Calculated properties

Ga2Al3Sb4As (space group R3m), Hg substituting for Ga (site 1 of 2), 25% Hg
functional: DFT-PBE
a: 4.328 angstrom
length of lattice vector c: 53.96 angstrom
average bond length at the dopant site (4 nearest neighbors): 2.836 angstrom
volume change per atom: 1.426 %

ordered KBa1.5Ca1.5 (space group R3m, no. 160)
functional: DFT (LDA)
remark: doubtful: it includes the strain energy of another functional's geometry
heat of formation: 0.2 eV atom⁻¹

Ti2N2ClBr, neutral antisite Br on the Cl sublattice in a sheet, 24-atom supercell
functional: DFT-PBEsol
remark: doubtful
EA: 5.7 eV

MoAs (space group P63/mmc), neutral As vacancy, 32-atom cell, Mo-rich
functional: DFT-PBEsol
formation energy E_f: 2.4 eV

ordered MgSe0.25Te0.75 (space group P-4m2, no. 115), Cl incorporated on the Se sublattice, substituted fraction x = 1/4
functional: PW91
remark: doubtful
total magnetization of the cell: 0.000 Bohr magnetons
largest local magnetic moment (spin contribution): 0.000 Bohr magnetons

SnGe4C (space group P3m1, no. 156)
functional: PBE+rVV10L
remark: doubtful: it includes the strain energy of another functional's geometry
heat of formation: 0.5 eV atom⁻¹

GaAl3PAs3(11-20) surface (space group R3m, no. 160), thickness t = 4.0 Å
functional: DFT-PBE
calculated direct band gap: 2.054 eV

GaYO3 (space group R-3c, no. 167)
functional: DFT-PBE
density: 6.038 g/cm^3
mean nearest-neighbour distance: 2.039 angstrom
a: 5.492 angstrom
length of lattice vector c: 13.05 angstrom
average distance from Y to its 3 nearest neighbors: 2.217 angstrom

AlBNP(11-20) surface (space group P3m1, no. 156), thickness t = 6.3 Å
functional: DFT-r2SCAN
surface energy: 1.4 J/m2

Sn2GeSeTe2 (space group P3m1)
functional: DFT-PBEsol
calculated largest energy gap near the Fermi level: 0.266 eV
calculated highest occupied to lowest unoccupied eigenvalue gap: 0.266 eV

TiRuTe (space group F-43m, no. 216)
functional: DFT-PBEsol
mean atomic volume: 19 A^3/atom

Ba2PCl (space group R-3m), (11-20) surface, 9.2 Å film
functional: DFT-r2SCAN
mean nearest-neighbour distance: 3.075 angstrom
slab thickness d between the centres of the outermost atoms: 6.742 angstrom
closest atom–atom distance: 3.044 angstrom